DFT results

With RPBE, we obtain for the (0001) face of HfNi$_{3}$ (P6$_{3}$/mmc) (12.9 Å slab) (remark: doubtful) a density of states within about 0.2 eV of the Fermi energy of 0.361 states/eV per atom.
Calculations on CsRbPdBr$_{5}$Cl (Imm2) with PET-OMAD-S+D3(BJ) (machine-learned potential) yield a transverse acoustic velocity v$_{T}$ in polycrystalline form of 1.428 km/s and a θ$_{D}$^el of 155.2 K.
With GGA-PBEsol, we obtain for the (11-20) surface of GaAlO3 (R3c) (4.9 Å film) an average nearest-neighbor distance ⟨d$_{NN}$⟩ of 1.834 angstrom, a slab thickness between the outermost nuclei of 4.259 angstrom and a min. internuclear distance of 1.758 angstrom.
Calculations on the (010) surface of CaZrSi2 (Amm2) (4.1 Å film) with GGA-PBE yield a γ$_{surf}$ of 1.44 J m-2.
With vdW-DF2, we obtain for Sb substituting for Se in MoVS3Se (P3m1) (1 in 4) (remark: doubtful: it includes the strain energy of another functional's geometry) an energy of substitution of 2.41 eV.
With LDA, we obtain for Sb substituting for Ge (site 6 of 7) in Ge7Sn (P3m1) (1 in 28) (remark: doubtful) an energy of substitution of 0.48 eV.
Calculations on Al-site Zn (next to 1 As and 3 Sb) in Al$_{3}$BiAsSb (P3m1) (sublattice concentration 1/12) with r²SCAN yield an a-axis lattice constant of 4.260 angstrom, a unit cell dimension c of 10.62 angstrom, a ⟨d⟩ from the doped site to its 4 NNs of 2.572 angstrom and a per-atom volume change ΔV/V$_{0}$ of -0.752 %.
With GGA-PBEsol, we obtain for the (001) surface of CuAu2 (C2/c) (4.6 Å film) a work function of 5.31 eV.